DFT results

Crystal; Symmetry; System; experimental value; Functional; Remark; Result
AlSb; Immm; -; -; DFT-PBE; -; near-Fermi-level density of states (DOS, window half-width ≈ 0.4 eV) 0.335 states/eV per atom
MgFeO3; R-3; +4.5% biaxial strain in the (0001) plane; -; CHGNet 0.3.0 (machine-learned potential); -; "total energy per atom referenced to zero strain 24.57 meV per atom; average in-plane stress (tensile positive) 8.789 GPa"
BiGe2SbS5; -; atomically thin sheet; -; HSEsol; doubtful; electron affinity (EA) 4.9 eV
NaLiPd6; C2/m; -2% biaxial strain in the (001) plane; -; PET-OMat-S (machine-learned potential); -; V/N 15 Å3/atom
AlCNi3; Pm-3m; -1.5% biaxial strain in the (001) plane; -; MACE-MPA-0 (machine-learned potential); -; "total energy per atom referenced to zero strain 5.788 meV per atom; average in-plane stress (tensile positive) -5.958 GPa"
LiH; Fm-3m; -; -; GW (G0W0 from PBE); -; theoretical E_gap 4.8 eV
TaNbN2; P-6m2; -; -; PET-OMAD-S (machine-learned potential); -; ΔEf -1.3 eV atom⁻¹
ordered TiTa1.5Nb0.5N3; P-6m2, No. 187; -; -; SevenNet-l3i5 (machine-learned potential); -; "VRH shear modulus G 124.4 GPa; Hill-averaged Young's modulus 325.9 GPa; elastic tensor component C11 522.6 GPa; elastic tensor component C12 240.9 GPa; elastic tensor component C13 162.6 GPa; elastic tensor component C33 421.2 GPa"
HfN; P6_3/mmc, No. 194; +2.4% axial strain in the [0001] direction; -; DFT-PBEsol; doubtful; ⟨vF⟩ 5.125 10⁵ m/s
ZrTaNbN3; Imm2, No. 44; -0.5% axial strain in the [100] direction; -; rev-vdW-DF2; -; near-Fermi-level density of states (DOS, window half-width ≈ 0.2 eV) 0.372 states/eV per atom
SrZnOsO4; I4mm; -; -; MACE-MPA-0 (machine-learned potential); -; V/N 13 Å3/atom
ordered LiTa0.5Nb0.5O3; R-3, No. 148; applied [11-20]–[1-100] shear of +3.38%; -; MACE-MPA-0 (machine-learned potential); -; "total energy per atom referenced to zero strain 4.130 meV per atom; σ_shear 3.554 GPa"
K2NiF4-type Ca2SiO4; I4/mmm, No. 139; -; -; HSE06@PBE; -; theoretical minimum direct band gap 7.211 eV
Au2CuInSn4; P2/m, No. 10; +2.25% [100] uniaxial strain, lateral dimensions fixed; -; WC; -; near-Fermi-level density of states (DOS, window half-width ≈ 0.2 eV) 0.439 states/eV per atom
InSe; Pnnm, No. 58; -; InSe (γ, R3m): bulk modulus = 24 GPa (single crystal, single-crystal XRD); DFT-PBE; -; bulk modulus 18 GPa
ordered Cs0.5Rb0.5BiF4; P2/m, No. 10; -; -; WC; -; V/N 19 Å3/atom